Simulation summary

We ran transition-state theory on HSE06-D3(BJ)//r2SCAN+rVV10 on tetrakis(dimethylamido)hafnium adsorbed on a full inhibitor layer of trimethoxy(propyl)silane (bound by Si(nPr)(OMe)3 + H* → SiC5H13O2* + CH4O; 2.8 per nm²), less one molecule per cell, on a-SiO2 with an OH site density of 4.1 sites/nm² (at a gas pressure of 10 Pa, in a 1.45 nm² simulation cell) (remark: not checked against measurements; one patch of a glass that a learned potential made; the slab has a lower form; with estimated vibrations) and found that its log10 θeq of the intact molecule at 250 °C, neglecting reactions is -7.7.